Simulation summary

[PET-OMat-S (machine-learned potential)] monoclinic InAsS₂ (space group C2/m): shear modulus (Hill average) = 15.66 GPa, Young's modulus (Hill average) = 40.37 GPa, Poisson's ratio (Hill average) = 0.289, longitudinal speed of sound in a polycrystal = 3.630 km/s, transverse speed of sound in a polycrystal = 1.977 km/s, elastic Debye temperature = 220.8 K
[LAK] tetragonal Bi₃O₄I (space group P4/mmm): mean electron effective mass = 0.26 electron masses
[r2SCAN] trigonal ordered CdPbSe₁.₅Te₀.₅ (space group P3m1): density = 5.865 g/cm³, mean distance to the nearest neighbour = 2.793 Å, lattice constant a = 4.504 Å, lattice constant c = 16.18 Å, mean distance from the Pb site to its 4 nearest neighbours = 2.985 Å
[r2SCAN] trigonal Cu₂Ni₇ (space group P-31m), under 12 GPa: volume = 10 Å³ per atom
[rev-vdW-DF2] rhombohedral TaHfVTe₆ (space group R3): computed band gap = 0.0 eV
[MACE-MPA-0 (machine-learned potential)] rhombohedral CdH₁₂TeO₉ (space group R3) (remark: without LO-TO splitting): highest zone-center phonon frequency = 3233 cm⁻¹
[HSE06+D3] WSe2 (space group P-6m2), +1.5% biaxial strain in the (0001) plane: lattice constant a = 3.315 Å, lattice constant c = 20.18 Å, density = 8.865 g/cm³, mean distance to the nearest neighbour = 2.524 Å, shortest distance from W to its first shell of neighbours = 2.524 Å, longest distance from W to its first shell of neighbours = 2.524 Å [measured: unstrained WSe2 (P63/mmc): density = 9.2 g/cm³]
[r2SCAN] hexagonal CdYbLi (space group P-6m2), uniaxial strain ε = -3% along [11-20]: lattice constant a = 4.932 Å, lattice constant c = 10.84 Å, density = 6.521 g/cm³, mean distance to the nearest neighbour = 2.959 Å, shortest distance from Yb to its first shell of neighbours = 3.287 Å, longest distance from Yb to its first shell of neighbours = 3.620 Å